{"compound": "Si(100)-p(2×2) (clean, buckled dimers)", "system": "I atom (bonded to Si of the surface) of reacted HI (split into I (on Si) and H (on Si)), areal coverage of 0.85 per square nanometer", "method": "r2SCAN on r2SCAN+rVV10 geometries", "remark": "other products may be lower", "ground-state q_Bader(I) [e]": -0.54, "Bader atomic charge q(I) in the core-hole final state, hole charge counted [e]": 0.09, "Bader electrons gained by the adsorbate upon core-hole creation (overestimates the charge transfer)": 0.38}
{"compound": "bare Ru(0001) slab", "system": "I atom (bonded to C, and to 3 Ru of the surface) of intact adsorbed EtI, areal coverage of 0.99 per square nanometer", "method": "r2SCAN on r2SCAN+rVV10 geometries", "remark": "at best metastable, as a reacted form is lower", "ground-state q_Bader(I) [e]": 0.10, "Bader atomic charge q(I) in the core-hole final state, hole charge counted [e]": 0.21, "Bader electrons gained by the adsorbate upon core-hole creation (overestimates the charge transfer)": 0.86}
{"compound": "clean (0001)-oriented α-Al2O3 surface", "system": "I atom (in I3Si; bonded to Si, and to Al of the surface; one of 2 alike) of reacted SiI4 (split into I3Si (on Al and O) and I (on Al)), areal coverage of 0.73 per square nanometer", "method": "r2SCAN on r2SCAN+rVV10 geometries", "remark": "other products may be lower", "ground-state q_Bader(I) [e]": -0.51, "Bader atomic charge q(I) in the core-hole final state, hole charge counted [e]": 0.07, "Bader electrons gained by the adsorbate upon core-hole creation (overestimates the charge transfer)": 0.18, "spread of the I 3d5/2 initial-state shifts across like atoms (highest minus lowest) [eV]": 0.08}
{"compound": "OH-terminated α-cristobalite SiO2(101) bearing 4.9 single Si–OH groups per square nanometer", "system": "I atom (bonded to Hf; one of 4 alike) of intact adsorbed HfI4, areal coverage of 0.61 per square nanometer", "method": "r2SCAN on r2SCAN+rVV10 geometries", "ground-state q_Bader(I) [e]": -0.46, "Bader atomic charge q(I) in the core-hole final state, hole charge counted [e]": 0.16, "Bader electrons gained by the adsorbate upon core-hole creation (overestimates the charge transfer)": 0.07, "spread of the I 3d5/2 initial-state shifts across like atoms (highest minus lowest) [eV]": 0.43}